Computed values

compound & symmetry & system & theory & remark & result \\
\hline
Ni$_{6}$PtMn & Pmm2, No. 25 & in the MnCoNi$_{6}$ lattice & LDA & - & computed bandgap 0.00 eV \\
NbTaK$_{2}$O$_{6}$ & R3m, No. 160 & (0001)-plane biaxial strain: +1.5% & PBE & doubtful & hole effective mass m$_{h}$* harmonically averaged over directions 1.643 m_0 \\